[CHGNet 0.3.0+D3(BJ) (machine-learned potential)] LaBiAl2O6 [R32], -4.5% biaxial strain in the (0001) plane: volume per atom = 10 A^3/atom